First-principles data

Within HSE06 on r2SCAN geometries, the nearest metal to an H on metal at an O vacancy holding one H (charge +1) in amorphous gallium zinc oxide with an atomic Ga:Zn ratio of 1:5 (remark: such values missed their lab check; a learned potential made the glass; some sites include a lasting rearrangement of the glass) is found to have an absolute ⁷¹Ga C_Q (highest of 10 sites where that metal is Ga) of 30.6 MHz and a ⁷¹Ga NMR C_Q magnitude spread (1σ, 10 sites where that atom is Ga) of 7.5 MHz. The nearest metal to an H on metal at an O vacancy holding two H (charge 0) in amorphous gallium zinc oxide with an atomic Ga:Zn ratio of 5:1 was studied in r²SCAN (remark: such values missed their lab check; a learned potential made the glass; some sites include a lasting rearrangement of the glass), where its mean absolute ⁷¹Ga quadrupolar coupling constant C_Q over 16 sites where that atom is Ga equals 19.6 MHz, its smallest magnitude of the ⁷¹Ga quadrupole coupling constant C_Q over 16 sites where the metal is Ga equals 9.8 MHz, its absolute ⁷¹Ga C_Q (highest of 16 sites where that metal is Ga) equals 28.7 MHz, its ⁷¹Ga NMR C_Q magnitude spread (1σ, 16 sites where that atom is Ga) equals 6.1 MHz, its mean absolute value of the quadrupole coupling C_Q of ⁷¹Ga at the 6 sites bonded to 3 O atoms and 1 H atoms equals 20.6 MHz and its mean absolute value of the quadrupole coupling C_Q of ⁷¹Ga at the 3 sites bonded to 3 O atoms and 2 H atoms equals 19.0 MHz.